* antimonselite (Sb2Se3), Pd interstitial defect (Pd_i), chemical potentials referenced to the elemental phases: rev-vdW-DF2 with HSE06 band edges (remark: a lower state may be missing; not checked against measurements) energy of defect formation with the Fermi level at the gap centre 0.38 eV, equilibrium charge state for a mid-gap Fermi level 0.00 e
* orthorhombic Si2CN4 (Aea2), Ti interstitial defect (Ti_i), chemical potentials referenced to the elemental phases: r2SCAN with HSE06 band edges (remark: a lower state may be missing; not checked against measurements) energy of defect formation with the Fermi level at the gap centre 0.67 eV, equilibrium charge state for a mid-gap Fermi level 0.00 e
* tetragonal ordered Mg0.5Zn0.5Se (P-4m2), Ga at the Zn position (Ga_Zn), chemically ordered alloy, elemental reservoirs (Δμ_i = 0 for all species): r2SCAN+rVV10 with HSE06 band edges (remark: not checked against measurements) energy of defect formation with the Fermi level at the gap centre 0.30 eV, equilibrium charge state for a mid-gap Fermi level 1 e
* rhombohedral Bi2Se3 (R-3m), Ge at the Bi position (Ge_Bi), chemical potentials referenced to the elemental phases: rev-vdW-DF2 with HSE06 band edges (remark: not checked against measurements) energy of defect formation with the Fermi level at the gap centre 0.56 eV, equilibrium charge state for a mid-gap Fermi level -1 e
* CuAu-ordered Ga0.5Al0.5As (P-4m2), vanadium at the Ga position, chemically ordered alloy, elemental reservoirs (Δμ_i = 0 for all species): rev-vdW-DF2 with HSE06 band edges (remark: not checked against measurements) energy of defect formation with the Fermi level at the gap centre 1.31 eV, equilibrium charge state for a mid-gap Fermi level 0.00 e
* cubic ordered ZnSe0.25S0.75 (P-43m), P at the Se position (P_Se), chemically ordered alloy, elemental reservoirs (Δμ_i = 0 for all species): r2SCAN with HSE06 band edges (remark: not checked against measurements) energy of defect formation with the Fermi level at the gap centre 1.61 eV, equilibrium charge state for a mid-gap Fermi level -1 e
* zinc-blende ZnS (F-43m), Rh on Zn's site, with the pure elements as reservoirs: rev-vdW-DF2 with HSE06 band edges (remark: not checked against measurements) energy of defect formation with the Fermi level at the gap centre 2.87 eV, equilibrium charge state for a mid-gap Fermi level 0.00 e
* ordered inverse spinel Zn2SnO4 (P4122), P at the Sn position (P_Sn), chemical potentials referenced to the elemental phases: rev-vdW-DF2 with HSE06 band edges (remark: not checked against measurements) energy of defect formation with the Fermi level at the gap centre -1.20 eV, equilibrium charge state for a mid-gap Fermi level 1 e
* HfZrO4 (P21), interstitial Ar, an ordered alloy, with the pure elements as reservoirs: r2SCAN with HSE06 band edges (remark: a lower state may be missing; not checked against measurements) energy of defect formation with the Fermi level at the gap centre 7.03 eV, equilibrium charge state for a mid-gap Fermi level 0.00 e
* cubic ordered AlSb0.125As0.875 (F-43m), O interstitial defect (O_i), chemically ordered alloy, elemental reservoirs (Δμ_i = 0 for all species): rev-vdW-DF2 with HSE06 band edges (remark: a lower state may be missing; not checked against measurements) energy of defect formation with the Fermi level at the gap centre -2.47 eV, equilibrium charge state for a mid-gap Fermi level -2 e
* cubic ordered Mg0.125Zn0.875Se (F-43m), Cd at the Zn position (Cd_Zn), ordered alloy, 4b site with 4 Se nearest neighbors at an average distance of 2.47 Å, chemical potentials set to those of the pure elements: rev-vdW-DF2 with HSE06 band edges (remark: not checked against measurements) energy of defect formation with the Fermi level at the gap centre 0.37 eV, equilibrium charge state for a mid-gap Fermi level 0.00 e
* Al7BN8 (Cm), Si on N's site, an ordered alloy, on the 2a site with 1 B + 3 Al neighbours at a mean 1.83 Å, with the pure elements as reservoirs: rev-vdW-DF2 with HSE06 band edges (remark: not checked against measurements) energy of defect formation with the Fermi level at the gap centre 8.07 eV, equilibrium charge state for a mid-gap Fermi level 0.00 e